Relaxed structures from a DFT study of interstitial H near the interface of SiO2 on 4H-SiC(1-100)

They can include metastable forms and reference structures, such as a clean host or a free molecule. Learned potentials proposed many of the starting structures, and made any amorphous part.

A periodic cell (C80H5O69Si112, charge -1), relaxed in r2SCAN:
266
Lattice="12.3112 0 0 0 10.0772 0 -0.1149 0.7693 25.09" pbc="T T T"
C 9.251 4.247 0.002
Si 10.795 5.374 0.071
Si 4.554 5.272 0.153
C 7.844 6.959 0.199
C 4.636 7.185 0.161
H 3.057 10.039 0.175
Si 1.493 5.321 0.286
C 1.514 7.202 0.259
C 10.756 7.086 0.554
Si 9.211 2.658 0.992
C 6.127 4.557 1
C 12.258 4.581 1.041
Si 6.231 7.755 1.018
Si 6.131 2.679 1.096
Si 12.283 2.688 1.09
Si 3.039 2.796 1.11
Si 3.078 7.774 1.134
C 3.054 4.688 1.167
Si 12.253 7.772 1.193
C 3.064 9.644 1.2
C 6.194 9.648 1.163
C 9.197 9.576 1.236
C 12.26 9.662 1.217
Si 9.272 7.677 1.262
H 9.164 4.87 1.791
Si 1.512 0.22 2.037
Si 4.618 0.208 2.012
C 1.524 2.121 2
C 4.578 2.108 1.978
C 7.687 2.14 2.02
C 10.728 2.135 2.014
Si 7.697 0.208 2.082
Si 10.729 0.204 2.083
Si 6.16 5.234 2.843
C 6.189 7.133 2.842
Si 3.063 5.273 2.928
Si 12.267 5.257 2.88
C 3.082 7.16 2.925
C 0.022 7.146 2.985
Si 9.21 5.335 3.145
C 9.206 7.181 3.078
Si 1.52 2.742 3.785
Si 4.595 2.735 3.771
Si 7.685 2.743 3.799
Si 10.745 2.745 3.795
C 1.51 4.629 3.802
C 4.614 4.625 3.781
Si 1.542 7.775 3.836
Si 4.634 7.771 3.769
C 1.525 9.668 3.827
C 4.617 9.662 3.804
C 7.642 4.624 3.862
C 10.777 4.629 3.864
Si 7.666 7.788 3.85
Si 10.783 7.783 3.86
C 7.674 9.674 3.859
C 10.76 9.673 3.862
Si -0.009 0.224 4.715
Si 3.068 0.213 4.689
Si 6.137 0.225 4.706
Si 9.221 0.22 4.73
C -0.02 2.12 4.69
C 3.06 2.112 4.679
C 6.134 2.115 4.675
C 9.219 2.116 4.709
Si 1.515 5.257 5.591
Si 4.606 5.252 5.566
Si 7.651 5.259 5.621
Si 10.776 5.261 5.625
C 4.618 7.15 5.572
C 1.536 7.151 5.625
C 7.665 7.153 5.628
C 10.771 7.153 5.639
Si 6.137 2.733 6.448
Si -0.022 2.737 6.469
Si 3.056 2.734 6.452
Si 9.223 2.74 6.482
C -0.015 4.625 6.516
C 3.064 4.624 6.479
C 6.119 4.619 6.487
C 9.219 4.631 6.495
Si -0.008 7.775 6.512
Si 3.079 7.769 6.483
Si 6.138 7.777 6.489
Si 9.22 7.775 6.499
C -0.014 9.665 6.5
C 3.064 9.66 6.48
C 6.14 9.666 6.487
C 9.224 9.665 6.507
C 4.599 2.107 7.323
C 1.511 2.108 7.351
C 7.676 2.111 7.353
C 10.763 2.12 7.394
Si 1.522 10.291 7.37
Si 4.601 10.29 7.354
Si 7.682 10.294 7.371
Si 10.763 10.297 7.391
Si 6.124 5.252 8.246
Si 3.064 5.249 8.273
Si -0.032 5.254 8.289
Si 9.218 5.258 8.271
C -0.024 7.148 8.303
C 3.076 7.144 8.279
C 6.148 7.145 8.263
C 9.219 7.151 8.282
Si 1.498 2.724 9.121
Si 4.602 2.731 9.076
Si 7.672 2.735 9.121
C 7.663 4.623 9.11
C 4.607 9.644 9.126
Si 10.761 2.741 9.183
C 1.504 4.614 9.157
C 4.612 4.619 9.177
C 10.738 4.632 9.22
Si 1.526 7.769 9.16
Si 4.629 7.759 9.154
Si 7.683 7.775 9.16
Si 10.74 7.775 9.189
C 1.513 9.656 9.157
C 7.689 9.662 9.151
C 10.763 9.665 9.177
C 3.062 2.074 9.915
C 6.118 2.097 9.964
C 9.205 2.107 10.028
Si 3.071 10.254 10.005
Si 6.137 10.289 10
Si 9.225 10.3 10.05
C -0.005 2.121 10.107
Si -0.017 10.294 10.078
Si 1.493 5.258 10.922
Si 7.652 5.259 10.856
C 1.525 7.149 10.945
C 4.67 7.137 10.944
C 7.686 7.158 10.95
Si 4.651 5.244 10.988
Si 10.723 5.281 11.026
C 10.717 7.174 11.002
Si 3.043 2.723 11.613
Si 6.074 2.7 11.718
Si 9.215 2.71 11.802
C 3.039 4.611 11.757
C 9.124 4.587 11.792
Si 3.116 7.72 11.784
Si -0.027 7.78 11.821
Si 6.18 7.824 11.844
C 3.084 9.592 11.787
C 6.144 9.698 11.773
C 9.226 9.717 11.845
Si -0.009 2.774 11.923
C 6.209 4.573 11.869
C -0.038 4.668 11.931
Si 9.182 7.84 11.884
C -0.019 9.645 11.877
C 1.617 2.068 12.646
C 4.521 2.113 12.599
C 7.608 2.138 12.641
C 10.742 2.107 12.72
Si 1.57 10.241 12.662
Si 4.594 10.299 12.655
Si 7.654 10.349 12.684
Si 10.767 10.311 12.794
O 8.693 4.968 13.167
O 3.282 6.949 13.243
O 12.226 7.11 13.324
Si 7.148 4.471 13.539
Si 2.989 5.357 13.461
O 6.391 7.514 13.476
O 8.983 7.585 13.52
Si 0.077 5.51 13.621
H 10.679 2.499 13.745
O 7.31 2.856 13.896
O 2.124 2.527 13.955
Si 3.766 2.791 14.134
H 4.62 9.841 14.061
O 1.561 5.267 14.206
O 1.71 9.695 14.174
O 7.617 9.738 14.202
O 3.998 4.42 14.339
Si 7.665 8.108 14.352
O 10.824 9.839 14.368
O 11.381 5.042 14.796
O 6.625 5.131 14.887
O 4.199 2.1 15.504
Si 1.755 9.013 15.627
O 2.797 7.769 15.745
O 7.658 7.82 15.946
O 0.244 8.512 15.94
Si 11.192 9.394 15.889
Si 11.298 4.644 16.365
Si 6.074 5.185 16.405
O 10.983 3.058 16.491
O 5.065 6.456 16.481
O 9.983 8.616 16.591
O 2.258 10.176 16.644
O 11.502 0.586 16.819
Si 4.146 2.861 16.935
Si 3.962 7.558 16.866
O 5.423 3.824 16.991
O 10.066 5.414 17.044
O 2.884 3.859 17.085
O 0.396 4.914 17.15
O 4.562 9.068 17.162
O 7.377 5.276 17.304
Si 8.544 8.309 17.259
Si 11.653 1.996 17.519
Si 3.482 10.194 17.712
O 0.882 2.413 17.775
Si 1.478 3.92 17.864
O 4.098 1.6 17.959
Si 8.778 5.494 18.025
O 7.881 9.603 18.013
O 3.205 7.114 18.231
O 8.703 7.103 18.358
O 10.966 2.04 18.973
O 8.884 4.303 19.134
O 2.898 9.626 19.114
O 1.763 4.338 19.392
Si 3.193 8.082 19.541
Si 8.02 10.134 19.573
O 7.87 1.715 19.756
O 9.526 9.663 19.921
O 4.667 8.062 20.139
Si 8.481 3.191 20.292
O 11.763 8.163 20.306
O 2.065 7.546 20.518
O 6.968 9.275 20.493
Si 11.209 2.125 20.583
Si 1.158 4.321 20.897
O 6.563 6.546 20.944
Si 10.736 9.285 20.918
O 0.13 3.076 21.007
Si 5.995 8.065 21.026
O 9.82 2.773 21.119
O 0.355 5.718 21.108
Si 0.591 7.32 21.122
O 11.499 10.709 21.148
O 7.528 4.07 21.295
O 2.406 4.104 21.94
Si 7.469 5.599 21.913
O 8.901 6.345 21.894
O 10.103 8.663 22.25
O 0.595 7.947 22.599
O 5.535 8.274 22.558
Si 9.573 7.347 23.008
O 2.96 8.914 23.101
Si 2.743 4.508 23.476
O 6.938 5.589 23.455
O 10.782 6.355 23.512
Si 4.494 8.89 23.618
O 4.096 5.409 23.733
Si 1.433 8.795 23.672
O 0.84 10.324 23.714
O 4.967 10.462 23.733
O 1.486 5.459 23.87
O 8.297 7.978 23.917
O 7.639 10.705 23.854
O 10.537 10.732 23.91
H 9.239 4.582 24.09
Si 6.203 1.05 24.544
Si 9.081 0.914 24.596
Si 11.996 0.997 24.578
O 2.854 3.265 24.554
O 9.05 2.512 24.739
O 12.173 2.636 24.722
O 6.037 2.674 24.712
Si 7.468 5.88 25.006

A periodic cell (C80H5O69Si112, net moment 1 μB), relaxed in r2SCAN:
266
Lattice="12.3112 0 0 0 10.0772 0 -0.1149 0.7693 25.09" pbc="T T T"
C 9.179 4.281 0.162
Si 4.498 5.296 0.163
Si 10.776 5.251 0.202
C 10.56 7.102 0.21
C 1.446 7.202 0.222
C 4.577 7.207 0.193
H 3.013 10.057 0.177
Si 1.446 5.313 0.278
C 7.634 7.104 0.651
C 6.08 4.571 0.937
Si 6.071 2.685 1.103
Si 9.15 2.66 1.067
Si 12.246 2.686 1.118
Si 2.997 2.812 1.113
C 12.236 4.58 1.13
Si 3.005 7.789 1.136
Si 12.16 7.777 1.065
C 3 4.704 1.175
Si 6.034 7.832 1.227
Si 9.223 7.816 1.247
C 3.006 9.659 1.202
C 6.113 9.693 1.222
C 12.194 9.662 1.185
C 9.175 9.666 1.255
H 7.702 6.255 1.359
Si 1.456 0.221 2.033
Si 4.542 0.246 2.045
C 1.481 2.123 2.004
C 4.52 2.137 1.994
C 7.623 2.147 2.041
C 10.694 2.144 2.033
Si 7.638 0.235 2.114
Si 10.701 0.238 2.104
Si 6.099 5.252 2.841
Si 12.241 5.25 2.921
Si 3.015 5.286 2.936
C 12.222 7.148 2.883
C 3.011 7.174 2.925
C 6.065 7.154 2.969
C 9.191 7.2 3.027
Si 9.2 5.33 3.068
Si 1.476 2.749 3.797
Si 4.544 2.75 3.788
Si 7.637 2.755 3.808
Si 10.707 2.751 3.815
C 1.475 4.639 3.82
C 4.567 4.636 3.781
C 7.618 4.641 3.803
Si 1.458 7.785 3.796
Si 4.537 7.79 3.841
C 1.464 9.675 3.818
C 4.551 9.682 3.826
C 10.738 4.631 3.861
Si 7.623 7.796 3.857
Si 10.734 7.798 3.861
C 7.632 9.681 3.87
C 10.719 9.685 3.866
Si 3.007 0.225 4.704
Si 6.087 0.236 4.719
Si 9.178 0.231 4.743
Si 12.257 0.234 4.729
C 3.01 2.123 4.687
C 6.09 2.129 4.679
C 9.174 2.128 4.71
C 12.25 2.128 4.699
Si 1.476 5.265 5.605
Si 4.565 5.265 5.575
Si 7.63 5.272 5.597
Si 10.73 5.271 5.626
C 1.472 7.16 5.594
C 4.552 7.16 5.61
C 7.638 7.161 5.619
C 10.732 7.161 5.628
Si 3.013 2.744 6.463
Si 6.099 2.744 6.454
Si 9.184 2.748 6.489
Si 12.25 2.747 6.481
C 3.026 4.633 6.482
C 6.092 4.631 6.468
C 9.181 4.638 6.486
C 12.255 4.634 6.514
Si 3.016 7.779 6.494
Si 6.099 7.785 6.491
Si 9.186 7.785 6.504
Si 12.259 7.784 6.514
C 3.013 9.669 6.485
C 6.101 9.673 6.489
C 9.188 9.674 6.511
C 12.257 9.673 6.504
C 4.561 2.116 7.322
Si 10.727 0.228 7.401
C 1.471 2.117 7.356
C 7.639 2.119 7.352
C 10.725 2.127 7.395
Si 1.48 10.301 7.382
Si 4.559 10.297 7.359
Si 7.644 10.302 7.377
Si 6.1 5.26 8.239
Si 3.033 5.257 8.277
Si 9.187 5.265 8.27
Si 12.248 5.261 8.292
C 3.032 7.152 8.28
C 6.121 7.152 8.257
C 9.191 7.158 8.279
C 12.256 7.155 8.299
Si 1.467 2.731 9.128
Si 4.572 2.738 9.079
Si 7.642 2.742 9.124
C 7.634 4.63 9.103
C 4.575 9.65 9.126
Si 10.731 2.747 9.188
C 1.476 4.62 9.152
C 4.587 4.627 9.167
C 10.709 4.638 9.214
Si 1.492 7.777 9.168
Si 4.599 7.766 9.151
Si 7.654 7.782 9.163
Si 10.712 7.782 9.193
C 1.481 9.663 9.161
C 7.658 9.668 9.151
C 10.735 9.671 9.18
C 3.032 2.08 9.914
C 6.088 2.103 9.962
C 9.176 2.112 10.025
Si 3.041 10.26 10.011
Si 6.108 10.295 10.003
C -0.035 2.126 10.109
Si -0.043 10.299 10.087
Si 9.195 10.305 10.052
Si 1.476 5.263 10.918
Si 7.633 5.265 10.853
C 4.652 7.144 10.937
C 1.503 7.154 10.946
C 7.666 7.163 10.949
Si 4.634 5.251 10.983
Si 10.705 5.286 11.022
C 10.697 7.179 11
Si 3.023 2.729 11.613
Si 6.052 2.706 11.717
C 3.025 4.616 11.747
Si 9.195 2.712 11.801
C 9.11 4.589 11.781
Si 3.098 7.727 11.78
Si -0.047 7.783 11.825
C 3.062 9.598 11.79
C 6.124 9.703 11.773
C 9.204 9.721 11.842
Si -0.029 2.778 11.927
C 6.193 4.58 11.866
C -0.051 4.67 11.914
Si 6.163 7.829 11.851
Si 9.163 7.844 11.883
C -0.032 9.649 11.883
C 4.501 2.117 12.591
C 7.588 2.143 12.637
C 1.6 2.078 12.651
C 10.721 2.107 12.722
Si 1.557 10.251 12.68
Si 4.575 10.305 12.656
Si 7.635 10.354 12.685
Si 10.75 10.309 12.789
O 8.686 4.973 13.153
O 3.283 6.955 13.232
O 12.205 7.104 13.322
Si 7.143 4.477 13.532
Si 2.992 5.364 13.452
O 6.385 7.526 13.485
O 8.973 7.588 13.518
Si 0.082 5.503 13.599
H 10.654 2.501 13.746
O 7.293 2.863 13.891
O 2.113 2.547 13.955
Si 3.758 2.798 14.128
H 4.605 9.847 14.061
O 1.565 5.28 14.191
O 1.728 9.739 14.205
O 7.606 9.747 14.204
O 4.005 4.427 14.325
O 10.819 9.797 14.346
Si 7.666 8.118 14.36
O 11.405 4.971 14.754
O 6.658 5.148 14.886
O 4.212 2.094 15.485
Si 1.795 9.007 15.638
O 2.856 7.774 15.71
O 0.285 8.481 15.921
Si 11.244 9.382 15.857
O 7.707 7.844 15.96
Si 11.345 4.648 16.337
Si 6.124 5.176 16.408
O 5.116 6.445 16.485
O 10.994 3.082 16.553
O 10.048 8.645 16.622
O 11.615 0.615 16.701
O 2.292 10.121 16.719
Si 4.015 7.557 16.833
Si 4.195 2.854 16.915
O 10.121 5.493 16.934
O 5.481 3.803 16.972
O 2.946 3.872 17.052
O 0.449 4.931 17.111
O 4.635 9.059 17.132
O 7.43 5.26 17.31
Si 8.61 8.311 17.27
Si 11.728 1.981 17.486
Si 3.568 10.174 17.726
O 0.942 2.44 17.752
Si 1.54 3.945 17.823
O 4.152 1.597 17.943
Si 8.867 5.492 17.951
O 7.985 9.597 18.069
O 3.236 7.123 18.192
O 8.771 7.087 18.351
O 11.074 1.878 18.954
O 9.1 4.248 18.986
O 3.103 9.606 19.176
O 1.848 4.367 19.35
Si 3.32 8.032 19.533
Si 8.081 10.146 19.617
O 8.002 1.734 19.736
O 4.802 7.849 20.106
O 9.525 9.603 20.111
Si 8.68 3.2 20.188
O 11.823 8.139 20.289
Si 11.344 2.063 20.546
O 2.163 7.535 20.51
O 6.94 9.374 20.512
Si 1.24 4.31 20.848
O 0.267 3.022 20.938
O 6.899 6.679 21.027
Si 6.084 8.079 21.042
Si 10.83 9.249 20.974
O 9.981 2.768 21.063
O 7.821 4.191 21.148
O 0.414 5.698 21.063
Si 0.68 7.296 21.068
O 11.602 10.668 21.178
O 2.459 4.121 21.93
Si 7.697 5.608 21.946
O 9.037 6.416 22.409
O 10.358 8.599 22.382
O 5.503 8.269 22.54
O 0.651 7.902 22.562
O 2.954 8.945 23.11
O 6.944 5.146 23.313
Si 10.12 7.305 23.292
Si 2.743 4.514 23.473
Si 1.426 8.803 23.638
Si 4.489 8.886 23.623
O 4.059 5.468 23.734
O 11.129 6.069 23.681
O 0.775 10.312 23.695
O 4.957 10.454 23.743
O 1.456 5.411 23.889
O 7.614 10.665 23.916
O 10.48 10.791 23.908
H 9.27 4.59 24.267
O 7.514 7.323 24.437
Si 6.162 1.038 24.583
Si 9.043 0.993 24.616
Si 11.957 1.031 24.558
O 2.868 3.275 24.558
O 6.004 2.659 24.733
O 12.142 2.663 24.73
O 8.976 2.584 24.755
Si 7.37 5.699 24.779

A periodic cell (C80H5O69Si112, charge -1), relaxed in r2SCAN:
266
Lattice="12.3112 0 0 0 10.0772 0 -0.1149 0.7693 25.09" pbc="T T T"
Si 7.562 5.135 0.035
C 4.612 7.177 0.146
Si 10.817 5.116 0.215
Si 4.529 5.262 0.163
C 7.749 7.03 0.199
C 1.5 7.169 0.235
H 3.044 10.023 0.173
Si 1.486 5.277 0.312
C 10.751 6.999 0.359
C 9.154 4.431 0.716
C 6.079 4.561 1.014
Si 9.191 2.643 1.133
Si 6.108 2.677 1.123
Si 3.034 2.772 1.123
Si 3.065 7.753 1.13
Si 6.168 7.754 1.059
Si 12.298 2.636 1.153
C 12.304 4.521 1.158
C 3.041 4.665 1.18
Si 9.217 7.691 1.211
Si 12.284 7.742 1.181
C 3.052 9.621 1.196
C 6.174 9.639 1.155
C 9.199 9.597 1.172
C 12.242 9.622 1.189
H 9.038 4.907 1.705
Si 1.506 0.185 2.043
Si 4.602 0.195 2.023
C 1.533 2.077 2.027
C 4.563 2.093 1.997
C 7.656 2.074 2.036
C 10.734 2.07 2.045
Si 7.678 0.176 2.078
Si 10.725 0.172 2.086
Si 6.128 5.202 2.854
Si 12.292 5.184 2.94
C 3.065 7.134 2.915
C 6.163 7.111 2.853
C 12.29 7.095 2.941
Si 3.058 5.245 2.951
C 9.22 7.158 2.987
Si 9.213 5.431 3.652
Si 1.519 2.711 3.817
Si 4.586 2.715 3.796
Si 7.66 2.7 3.807
Si 10.755 2.693 3.821
C 7.587 4.546 3.788
C 10.824 4.538 3.839
C 1.528 4.598 3.837
C 4.597 4.602 3.795
Si 1.521 7.74 3.824
Si 4.616 7.746 3.784
Si 7.662 7.771 3.834
C 1.511 9.63 3.822
C 4.605 9.637 3.804
C 7.67 9.648 3.847
Si 10.772 7.768 3.861
C 10.754 9.645 3.857
Si -0.013 0.195 4.729
Si 3.058 0.186 4.698
Si 6.127 0.199 4.713
Si 9.213 0.196 4.739
C -0.015 2.08 4.713
C 3.055 2.083 4.697
C 6.12 2.082 4.688
C 9.209 2.089 4.72
Si 1.504 5.225 5.621
Si 4.619 5.227 5.583
Si 10.678 5.243 5.596
Si 7.759 5.251 5.567
C 1.522 7.123 5.609
C 4.608 7.127 5.573
C 7.663 7.146 5.609
C 10.771 7.138 5.631
Si -0.029 2.727 6.486
Si 3.053 2.715 6.471
Si 6.14 2.727 6.457
Si 9.219 2.705 6.514
C 3.066 4.603 6.492
C 6.148 4.607 6.472
C 12.272 4.61 6.517
Si -0.014 7.75 6.514
Si 3.069 7.743 6.48
Si 9.217 7.749 6.496
Si 6.136 7.755 6.483
C -0.014 9.637 6.505
C 3.057 9.635 6.481
C 6.132 9.642 6.487
C 9.222 9.64 6.511
C 9.219 4.557 6.57
C 4.598 2.088 7.33
C 1.507 2.089 7.361
C 7.666 2.077 7.362
C 10.767 2.085 7.406
Si 1.518 10.273 7.376
Si 4.597 10.272 7.356
Si 7.674 10.269 7.374
Si 10.765 10.271 7.398
Si 6.134 5.227 8.232
Si -0.038 5.228 8.289
Si 3.066 5.224 8.281
Si 9.218 5.215 8.297
C -0.025 7.124 8.303
C 3.071 7.121 8.274
C 6.15 7.123 8.256
C 9.22 7.119 8.283
Si 1.498 2.706 9.129
Si 4.602 2.713 9.081
Si 7.671 2.716 9.124
C 7.655 4.602 9.127
Si 4.63 7.736 9.146
C 4.604 9.622 9.128
Si 10.761 2.722 9.189
C 1.504 4.594 9.164
C 4.617 4.6 9.179
C 10.746 4.612 9.242
Si 1.524 7.747 9.159
Si 7.684 7.75 9.156
Si 10.739 7.75 9.19
C 1.512 9.635 9.161
C 7.687 9.636 9.152
C 10.765 9.641 9.182
C 3.062 2.053 9.922
C 6.116 2.076 9.97
C 9.203 2.086 10.031
Si 3.069 10.234 10.011
Si 6.136 10.269 9.998
Si 9.223 10.28 10.047
C -0.004 2.103 10.116
Si -0.015 10.277 10.084
Si 1.496 5.24 10.924
Si 7.651 5.24 10.861
C 1.529 7.132 10.944
C 4.67 7.119 10.939
C 7.687 7.139 10.949
Si 4.656 5.224 10.986
Si 10.731 5.263 11.034
C 10.722 7.156 11.008
Si 3.045 2.706 11.616
Si 6.075 2.682 11.719
Si 9.216 2.694 11.8
C 3.044 4.593 11.761
C 9.129 4.571 11.795
Si 3.119 7.702 11.784
Si -0.02 7.768 11.818
Si 6.179 7.806 11.835
C 3.082 9.574 11.801
C 6.144 9.68 11.771
C 9.227 9.699 11.843
Si -0.006 2.76 11.93
C 6.211 4.555 11.879
C -0.03 4.655 11.942
Si 9.184 7.821 11.88
C -0.012 9.631 11.885
C 4.523 2.094 12.602
C 7.61 2.121 12.642
C 1.619 2.055 12.654
C 10.743 2.093 12.722
Si 1.573 10.23 12.683
Si 4.598 10.281 12.658
Si 7.656 10.333 12.678
Si 10.768 10.298 12.786
O 8.702 4.943 13.173
O 3.291 6.932 13.244
O -0.056 7.111 13.326
Si 7.157 4.448 13.536
Si 2.999 5.34 13.462
O 6.385 7.496 13.469
O 8.981 7.566 13.517
Si 0.097 5.51 13.618
H 10.674 2.481 13.747
O 7.313 2.835 13.901
O 2.128 2.522 13.961
Si 3.771 2.778 14.131
H 4.63 9.825 14.065
O 1.575 5.254 14.215
O 1.714 9.725 14.219
O 7.616 9.722 14.197
O 4.011 4.405 14.343
Si 7.659 8.092 14.335
O 10.824 9.832 14.363
O 11.388 5.085 14.797
O 6.653 5.121 14.886
O 4.2 2.084 15.504
O 2.79 7.758 15.74
Si 1.753 9.011 15.658
O 7.648 7.808 15.931
Si 11.185 9.418 15.887
O 0.233 8.526 15.969
Si 11.319 4.694 16.361
Si 6.097 5.174 16.396
O 10.993 3.11 16.473
O 5.066 6.427 16.464
O 9.954 8.682 16.598
O 2.268 10.12 16.738
O 11.508 0.626 16.795
Si 3.975 7.542 16.836
Si 4.181 2.853 16.927
O 5.469 3.801 16.981
O 2.936 3.873 17.094
O 0.428 4.943 17.143
O 10.102 5.483 17.053
O 4.607 9.043 17.116
Si 8.503 8.36 17.23
O 7.395 5.29 17.307
Si 11.681 2.042 17.474
O 0.919 2.435 17.714
Si 3.561 10.168 17.725
Si 1.514 3.94 17.838
O 7.768 9.654 17.934
O 4.148 1.589 17.951
Si 8.796 5.555 18.008
O 3.224 7.113 18.213
O 8.681 7.163 18.346
O 11.019 2.132 18.938
O 8.932 4.377 19.131
O 3.124 9.61 19.186
O 1.787 4.34 19.377
Si 8.002 10.227 19.468
Si 3.29 8.031 19.551
O 9.57 9.803 19.611
O 7.881 1.811 19.731
O 4.778 7.819 20.129
Si 8.552 3.263 20.284
O 11.663 8.153 20.352
O 6.972 9.368 20.435
Si 11.256 2.156 20.542
O 2.049 7.602 20.462
Si 10.638 9.369 20.744
Si 1.185 4.335 20.878
O 0.179 3.076 21.016
Si 6.089 8.102 21.026
O 9.876 2.794 21.097
O 0.362 5.73 21.066
O 6.945 6.721 21.104
Si 0.581 7.34 21.079
O 11.502 10.713 21.058
O 7.735 4.198 21.362
O 2.422 4.132 21.936
O 9.623 8.947 21.92
Si 7.73 5.673 22.076
O 9.182 6.399 22.366
O 5.499 8.323 22.509
O 0.601 7.897 22.579
Si 9.34 7.876 23.067
O 2.942 8.925 23.093
Si 2.736 4.496 23.487
O 7.093 5.531 23.562
Si 1.416 8.775 23.649
Si 4.48 8.902 23.607
O 4.08 5.413 23.735
O 0.795 10.296 23.684
O 4.962 10.471 23.728
O 7.638 0.829 23.839
O 10.513 0.796 23.873
O 1.456 5.415 23.895
H 10.966 5.566 23.893
O 7.978 8.244 23.904
O 10.616 8.129 24.032
Si 6.175 1.087 24.549
Si 11.991 1.013 24.563
Si 9.075 1.104 24.578
O 2.857 3.25 24.559
O 5.972 2.7 24.73
O 9.089 2.718 24.75
O -0.096 2.635 24.756
